{"formula": "amorphous In-Ga oxide (In:Ga = 1:5)", "case": "O atom (bonded to 1 In and 2 Ga; 2.90 Å from the defect) at interstitial H (charge +1; as a hydroxyl; nearest metals Ga at 2.4 Å, Ga at 2.6 Å, Ga at 2.9 Å, Ga at 2.9 Å and In at 3.1 Å)", "xc": "LAK on r2SCAN geometries", "remark": "such values missed their lab check; a learned potential made the glass; includes a lasting rearrangement of the glass", "¹⁷O QCC (C_Q) [MHz]": 4.27}
{"formula": "initially bare TiN(100), after 2.8 exchanges per nm² of N for 3 Cl", "case": "one impact of a neutral 25 eV Ar atom, incident along the normal, aimed at a point 0.1 Å from the highest Ti atom, on a line that passes 0.10 Å from Ti at the top and 0.09 Å from N 1.9 Å below the top, slab at 0 K, depths below the host's highest atom, negative above it", "xc": "r2SCAN molecular dynamics", "remark": "one trajectory, not a mean", "shortest projectile–atom distance in the 1.2 fs snapshot [Å]": 4.25, "shortest projectile–atom distance in the 7.1 fs snapshot [Å]": 3.60, "shortest projectile–atom distance in the 13 fs snapshot [Å]": 2.95, "shortest projectile–atom distance in the 18.9 fs snapshot [Å]": 2.30, "shortest projectile–atom distance in the 26.2 fs snapshot [Å]": 1.62, "shortest projectile–atom distance in the 28.8 fs snapshot [Å]": 1.52}
{"formula": "amorphous indium gallium zinc oxide with an atomic ratio of In:Ga:Zn = 2:1:2", "case": "In atom (bonded to 5 O at 2.05 to 2.29 Å), sample 5, generated by quenching, no defect introduced", "xc": "HSE06 on r2SCAN geometries", "remark": "such values missed their lab check, which had only other elements; a learned potential made the glass", "¹¹⁵In NMR quadrupolar coupling parameter C_Q [MHz]": 236}
{"formula": "BN", "sg": "F-43m", "case": "interstitial Si, charge +2, no free-carrier scattering, 1e20 defects/cm³", "xc": "PBEsol (partly with r2SCAN force constants) + T-matrix and Boltzmann transport", "remark": "the same calculation in r2SCAN missed its lab check on dopants that give free carriers; the defect's scattering is probably a little low; from a small supercell, whose images affect the defect strongly", "phonon thermal conductivity degradation (T = 300 K) [%]": 74, "increase in inverse thermal conductivity at 300 K [m K/kW]": 3.2}
{"formula": "zinc blende ZnS", "case": "platinum in an interstitial position", "xc": "DFT (r2SCAN)", "Bader charge on Pt for defect charge state q = +2 [e]": 0.15, "Bader charge on Pt for defect charge state q = +1 [e]": -0.13, "Bader charge on Pt for defect charge state q = 0 [e]": -0.32}
{"formula": "reaction TiCpCl3* → Ti(cyclo[CCHCHCHCH])Cl3* + H* on Al-terminated Al3Ti(110) precovered with 8.6 Cl per nm²", "case": "A = 1.4 nm²", "xc": "r2SCAN+rVV10//rev-vdW-DF2", "remark": "the same calculation in rev-vdW-DF2 missed its lab check on clean surfaces' barriers; the surface itself rearranges; an adsorbed state may be short-lived; the layer rearranges into a higher form than its reference, and a lower one may exist; may include a further rebuilding of the surface; the layer is metastable", "activation energy from the adsorbed reactant [eV]": 2.08}
{"formula": "reaction SiH₃N(CH₃)₂* → SiH₂N(CH₃)₂* + H* on Si-terminated NiSi₂(111) precovered with 7.8 CO per nm²", "case": "A = 1.15 nm²", "xc": "harmonic transition-state theory on r2SCAN+rVV10//rev-vdW-DF2", "remark": "the same calculation in rev-vdW-DF2 missed its lab check on clean surfaces' barriers; the surface itself rearranges; an adsorbed state may be short-lived; the layer has a lower arrangement that the search missed; the layer is metastable; may be too fast, as any rise to the separated fragments isn't counted", "log10 kf(200 °C) in s⁻¹": 4.8, "log10 kf(300 °C) in s⁻¹": 6.2, "log10 kf(400 °C) in s⁻¹": 7.2}
{"formula": "ZrS₂-supported SnSSe layer (Se-Sn-S bottom to top) in AbC BcA registry", "case": "sites labeled bottom to top, uppercase for anions and lowercase for cations, strained to the same lattice parameter", "xc": "HSE06-D3(BJ) on r2SCAN+rVV10 geometries", "remark": "not checked against measurements", "Δφ (electrostatic potential in vacuum, above minus below) [mV]": -348.7}
{"formula": "reaction Ru(acac)2(CO)₂* → Ru(CH₃C(O)CHC(CH₂)O)(acac)(CO)₂* + H* on Ru(0001) predosed with 7.5 O per nm²", "case": "1.59 nm² cell, acac: acetylacetonate", "xc": "rev-vdW-DF2", "remark": "this method missed its lab check on clean surfaces' barriers", "activation energy from the adsorbed reactant [eV]": 0.12, "TS energy shift, covered minus clean surface, gas-referenced [eV]": 1.00}
{"formula": "(001) surface of anatase TiO₂, initially clean, following adsorption of 10.9 HCl nm⁻²", "case": "cell area 1.28 nm²", "xc": "r2SCAN+rVV10", "remark": "a rebuilt layer, which a real surface needn't reach; the starting surface has a lower form", "average Bader charge before modification on lifted surface Ti bonded to 4 added Cl [e]": 2.29, "mean q_Bader(Ti) after modification, lifted surface Ti bonded to 4 added Cl atoms [e]": 2.16, "average pre-modification Ti–O bond distance over the unbroken backbonds of lifted surface Ti coordinated to 4 added Cl [Å]": 1.968, "average length of the intact Ti–O back bonds after surface modification (lifted surface Ti bonded to 4 added Cl) [Å]": 2.125}
{"formula": "bixbyite In2O3", "sg": "Ia-3", "case": "N on O's site next to Zn on In's site, charge -1, spin 1/2, on the In site with 6 O at a mean 2.19 Å, about C1 symmetry, nucleus: In with 5 O at 2.15 to 2.28 Å and 1 N at 2.16 Å, 2.16 Å from the atom with the most spin", "xc": "PBEsol on HSE06 geometries", "remark": "the isotropic part lacks core polarization", "Fermi contact hyperfine parameter a of ¹¹⁵In [MHz]": -190, "¹¹⁵In dipolar hyperfine coupling T (A∥ = A_iso + 2T) [MHz]": -2.69}
{"formula": "monoclinic ZrO₂", "case": "calcium-for-zirconium substitution adjacent to an aluminum-for-zirconium substitution, charge -3, atom: Ca with 7 O at 2.22 to 2.49 Å, part of the defect", "xc": "DFT (r2SCAN)", "ground-state q_Bader(Ca) [e]": 1.57}
{"formula": "amorphous HfO₂ surface with OH at an areal density of 6.7 nm⁻²", "case": "C atom (in C7H12HfNO; bonded to H, 2 C and Hf; one of 5 alike) of the adsorbed product of the step O-Hf(C5H5)(NMe2)2* + H2O → O-Hf(C5H5)(NMe2)(OH)* + HNMe2 (earlier: HfCp(NMe2)3 binds at O-H and loses NMe2 as HNMe2), adsorbed at a surface density of 0.84 × 10¹⁴ per cm²", "xc": "PBEsol ΔSCF on r2SCAN+rVV10 geometries", "remark": "its lab check passed, but had no case like this; one small patch, and a learned potential made the glass; the product may have lower forms", "C 1s core-level binding energy (CLBE, from the surface's pre-adsorption vacuum level, aligned to one measured peak) [eV]": 289.30}
{"formula": "hydroxylated β-Ga₂O₃(010) (5.8 terminal OH/nm², 5.8 bridging OH/nm²)", "case": "adsorbed product of the step O-H* + O-GaEt2* → (O)2GaEt* + C2H6 (earlier: GaEt3 binds at O-H and loses Et as C2H6), adsorbed at a surface density of 0.73 × 10¹⁴ per cm²", "xc": "r2SCAN on r2SCAN+rVV10 geometries", "remark": "the product may have lower forms", "adsorbate-induced vacuum level shift relative to the adsorbate-free surface [eV]": 0.16}
{"formula": "gas-phase reaction Al(CH3CH(CH3)O)(CH3)2 + B(OH)(OSiH3)2 → Al(OB(OSiH3)2)(CH3)2 + CH3CH(CH3)OH", "case": "second reactant: a molecular model of boron's hydroxyl; surface modeled: silica", "xc": "r2SCAN-D4//ωB97X-D3(BJ)", "remark": "not checked against measurements; the new group bends back onto the metal, which a surface may not allow", "H(products) − H(reactants) at 298 K [kJ mol⁻¹]": -28.8}
{"formula": "monoclinic (P21/c) Hf0.5Zr0.5O2 with N on 3.12% of the anion sites and compensating vacancies on 1.56% of the O sites", "case": "clamped to the polar phase's (111) plane at +2% biaxial strain, in its own lowest orientation, one quasi-random Hf16Zr16O61N2 cell", "xc": "r2SCAN+rVV10", "effective coordination number of N": 3.8, "average bond length lav of N [Å]": 2.118}
{"formula": "outward diffusion of H at the Mo(100) surface", "case": "1.3 H atoms/nm², from its most stable site 2.15 to 4.3 Å deep to that up to 2.15 Å deep, no tunneling", "xc": "r2SCAN+rVV10 + harmonic transition-state theory on rescaled rev-vdW-DF2 geometries and vibrations", "remark": "the same calculation in rev-vdW-DF2 missed its lab check", "common logarithm of the first-order rate constant (s⁻¹) at 200 °C": 9.2, "common logarithm of the first-order rate constant (s⁻¹) at 300 °C": 9.9, "common logarithm of the first-order rate constant (s⁻¹) at 400 °C": 10.4}
{"formula": "SiClF* → SiF* + Cl* elementary reaction on Si-terminated ZrSi₂ ((021) facet, axes c < a < b)", "xc": "r2SCAN+rVV10//rev-vdW-DF2", "remark": "not checked against measurements", "ΔE_rxn (species adsorbed separately) [eV]": -0.76}
{"formula": "interstitial F in non-crystalline In-Ga oxide of metal ratio In:Ga = 3:1", "case": "site where it relaxes to a fluoride ion in charge state -1, F coordinated to two In atoms at 2.06 and 2.17 Å, EF at the CBM, relative to ½F₂", "xc": "DD-PBE0", "remark": "a learned potential made the glass; not checked against measurements; one site in one model; includes a lasting rearrangement of the glass", "energy of formation for charge state -1 [eV]": -3.23}
{"formula": "an SnS-type monolayer of PbSnSeTe (Sn and Te above, Pb and Se below)", "case": "relaxed from a polar start", "xc": "HSE06 on r2SCAN+rVV10 geometries", "remark": "not checked against measurements", "E_VBM − E_vac,above at k = 0.83·ΓX [eV]": -4.430, "conduction band minimum relative to the vacuum above (at 0.11 of the way from X to S) [eV]": -3.409}
{"formula": "MgAl₂O₄ spinel", "case": "vanadium-for-magnesium substitution", "xc": "r2SCAN with HSE06 band edges", "remark": "less sure for a partly filled d or f shell; a charge may not be stable; the host's gap may be too narrow; this method missed its lab check", "E(0/-) - E_VBM [eV]": 7.17, "E_CBM - E(0/-) [eV]": 0.01}
{"formula": "sulfur on the oxygen site near the a-HfO₂/1L-WS₂ interface", "case": "interface 1, depth 6.0 Å into a-HfO₂, 3 hafnium neighbors", "xc": "r2SCAN+rVV10", "remark": "one site in one model; one charge is only metastable; the same calculation in HSE06 missed its lab check", "thermodynamic charge transition level ε(+1/0) relative to the valence band maximum of monolayer WS₂ [eV]": -0.19}
{"formula": "α-Al₂O₃", "case": "germanium-for-aluminum substitution adjacent to a calcium-for-aluminum substitution, charge +1, spin 1/2, about C1 symmetry, nucleus: Ge with 6 O at 1.88 to 1.92 Å, part of the defect, 5.3 Å from the atom with the most spin", "xc": "DD-PBE0 on HSE06 geometries", "e²qQ/h of ⁷³Ge [MHz]": -4.47, "integrated spin magnetization in the atom's Voronoi volume [electrons]": 0.000}
{"formula": "Ta₄N₃", "sg": "I4/mmm, no. 139", "case": "osmium-for-nitrogen substitution, vacancy-ordered rock-salt structure, lowest-energy inequivalent site", "xc": "PBEsol on r2SCAN geometries", "remark": "not checked against measurements", "Os impurity formation energy, referenced to bulk Os and N₂ [eV]": 9.09}